DFT results

the reaction CH3NC(CH2)N* → CH2NC(CH2)N* + H* on Si-terminated NiSi2(111) by r2SCAN+rVV10//rev-vdW-DF2 (remark: not checked against measurements) => reaction energy (each species adsorbed separately) 0.44 eV
amorphous InGaZnO4 of low density (4.75 g/cm³), Zn atom (bonded to 5 O; 3.52 Å from the defect) at interstitial H (charge -1; as H on metal; nearest metals Ga at 1.6 Å, Ga at 3.3 Å, Zn at 3.5 Å, Zn at 3.5 Å and Ga at 3.6 Å) by HSE06 on r2SCAN geometries (remark: such values missed their lab check; a learned potential made the glass; usually not the lowest form at this charge; includes a lasting rearrangement of the glass) => quadrupole coupling C_Q of ⁶⁷Zn 16.8 MHz
fourth transition state in the aqueous cleavage of the Si-N bond of Si(NH2)3-N(SiH3)2 (a cluster model of silicon nitride) by NH2OH (by its O), 3 further explicit waters, etchant at 1 mol/L, associative path; at this point: Si-N breaks by ωB97M-V/SMD//B3LYP-D4 => Si-N Wiberg bond order (bond to the leaving group) 0.09, intrinsic atomic orbital charge on the central Si 1.78 e, intrinsic atomic orbital charge on the leaving N -1.40 e
chlorine-modified In₂O₃(111) (bixbyite, bare starting surface, 3.4 substitutions/nm², each replacing one O with 2 Cl), 1.78 nm² slab cell by rev-vdW-DF2//r2SCAN+rVV10 (remark: a rebuilt layer, which a real surface needn't reach) => shift of the vacuum level from the unmodified surface (against the potential deep in the slab) 0.65 eV
SiClI₂* decomposition to SiClI* + I* on the Si termination of C49-TiSi₂(021) in the a < c < b cell setting by rev-vdW-DF2 (remark: the barrier may be far too high, as the path may not begin at the reactant's lowest pose) => Si-I distance in the transition state (breaking bond) 3.59 Å, magnitude of the transition state's imaginary frequency (rigid slab) 107 cm-1, net Bader charge on the adsorbate in the transition state -0.67 e, zero-point correction to the forward barrier -0.01 eV
zinc-blende CdS (#216), As dopant on a S site by HSE => distance from the As atom to its nearest neighbour, Cd (charge -1) 2.52 Å, displacement of the As atom from the lattice site (charge -1) 0.01 Å
β-Ga₂O₃, Sb dopant on a Ga site, 1 × 10²⁰ charge-neutral defects per cm³ on octahedral gallium sites, mean over crystal directions by PBEsol (partly with r2SCAN force constants) + T-matrix and Boltzmann transport (remark: the same calculation in r2SCAN missed its lab check) => lattice thermal conductivity at 200 K 18.2 W/(m K), lattice thermal conductivity at 400 K 9.63 W/(m K), lattice thermal conductivity at 600 K 6.69 W/(m K)
gas-phase dissociation AsH2(tBu) → AsH(tBu) + H by PBE0-D3(BJ)//ωB97X-D3(BJ) (remark: not checked against measurements) => bond dissociation energy at 0 K 3.01 eV